First-principles data

r²SCAN with HSE06 band edges gives La-site Eu (Eu_{La}) in La2Si2O7 [C2/m, no. 12] a number of unpaired electrons (q = +1) of 5, a number of unpaired electrons (q = 0) of 6 and a number of unpaired electrons (q = -1) of 7. r²SCAN gives the (001) surface of RbReO4 [I41/a] (ending in 2 O over RbRe) a shift of the outer O atoms toward the vacuum, relative to the slab midplane of -0.09 Å. r²SCAN+rVV10 with HSE06 band edges gives O-site N (N_{O}) in antiperovskite K3OI (at the chemical potential limit most favorable to the defect) an energy of formation for net charge +1 with the electron chemical potential at the VBM of 1.78 eV, an energy of formation for net charge 0 with the electron chemical potential at the VBM of 2.54 eV and an energy of formation for net charge -1 with the electron chemical potential at the VBM of 5.17 eV. r²SCAN predicts that the (100) orthorhombic Sr2Si surface (Sr termination above Sr) has a surface energy σ of 0.72 J/m^2.